compound	symmetry	system	functional	result
VSe2	P-3m1	sheet, 2 layers	r2SCAN meta-GGA	total magnetic moment per atom 0.34 Bohr magnetons per atom
ordered Al$_{0.5}$Ga$_{0.5}$Cl$_3$	-	point defect $\mathrm{Hg_{Ga}}$ in a sheet, 1 in 4	GGA-PBEsol	theoretical widest gap in the density of states around E$_F$ 3.339 eV; theoretical E$_{LUMO}$ − E$_{HOMO}$ 0.000 eV
SnSi5	P-3m1	P substituting for Si (site 3 of 5), 10% P	rev-vdW-DF2	near-Fermi-level density of states (DOS, window half-width ≈ 0.4 eV) 0.134 states/eV per atom
InSn	P4/mmm	-	GGA-PBE	cell volume per atom 27.9 Å³/atom